| Crystal | Space group | Case | Method | Longitudinal modulus used as AMSET input [GPa] |
|---|---|---|---|---|
| Ag2InAlSe2S2 | C2 | - | strained cells' stresses (r2SCAN) | 78 |
| Ag2InGaO4 | P-3m1 | - | strained cells' stresses (r2SCAN) | 187 |
| clinopyroxene MgGeO3 | C2/c | - | strained cells' stresses (r2SCAN+rVV10) | 234 |
| TlBiSe2 | R-3m | - | strained cells' stresses (r2SCAN+rVV10) | 73 |
| La2GaN3 | C2/c | - | strained cells' stresses (r2SCAN+rVV10) | 227 |
| γ-GeTe | Pnma | - | strained cells' stresses (r2SCAN+rVV10) | 44 |
| Sn2SeS | Pmc21 | - | strained cells' stresses (r2SCAN+rVV10) | 59 |
| NaAlSe2 | I4/mcm | - | strained cells' stresses (r2SCAN) | 48 |
| BaCaSn | Pnma | - | strained cells' stresses (r2SCAN) | 56 |
| Zn2Sn2Sb3P | C2 | - | strained cells' stresses (r2SCAN+rVV10) | 96 |
| ZrSnO3 | R-3 | - | strained cells' stresses (r2SCAN+rVV10) | 72 |
| Li2CdSnS4 | Pmn21 | - | strained cells' stresses (r2SCAN+rVV10) | 63 |
| NbSe2Br2 | P-1 | - | strained cells' stresses (r2SCAN+rVV10) | 49 |
| Zn3Al2Te6 | R3 | - | strained cells' stresses (r2SCAN+rVV10) | 68 |
| Ga4GeSb2Te | I-42m | - | strained cells' stresses (r2SCAN) | 98 |
| Li2GeS3 | Cmc21 | - | strained cells' stresses (r2SCAN) | 61 |
| Mg3TeSe2 | Cc | - | strained cells' stresses (r2SCAN+rVV10) | 67 |
| Al2BiAs | I-42d | - | strained cells' stresses (r2SCAN+rVV10) | 106 |
| Mg2SnGeAs4 | I-4 | - | strained cells' stresses (r2SCAN) | 92 |
| In2GeS | I-42d | - | strained cells' stresses (r2SCAN+rVV10) | 85 |
| Ag2HgSiSeS3 | Cm | temperature: 300, carriers: electrons, doping: 19 | DFT-r2SCAN | 75 |
| Sr2Sn | Pnma | - | strained cells' stresses (r2SCAN) | 48 |
| CdSiSb2 | I-42d | - | strained cells' stresses (r2SCAN+rVV10) | 88 |
| Na3Sb | P63/mmc | - | strained cells' stresses (r2SCAN+rVV10) | 41 |
| Lu2UO6 | P321 | temperature: 900, bands: hse06, carriers: electrons, doping: 19 | strained cells' stresses (r2SCAN) | 206 |
| ZnInAsTe | R3m | temperature: 600, carriers: holes, doping: 19 | strained cells' stresses (r2SCAN+rVV10) | 90 |
| Lu6WO12 | R-3 | temperature: 900, bands: hse06, carriers: electrons, doping: 19 | strained cells' stresses (r2SCAN) | 266 |
| CuInTe2 | I-42d | - | strained cells' stresses (r2SCAN+rVV10) | 81 |
| PbSb2Te4 | R-3m | temperature: 600, bands: hse06, carriers: electrons, doping: 19 | strained cells' stresses (r2SCAN+rVV10) | 62 |
| ordered Ga0.875Al0.125Sb | F-43m | - | strained cells' stresses (r2SCAN+rVV10) | 102 |
| ordered Ga0.5Al0.5Sb | P-4m2 | - | strained cells' stresses (r2SCAN+rVV10) | 101 |
| Mg2ZnBN3 | P63/mmc | - | strained cells' stresses (r2SCAN) | 179 |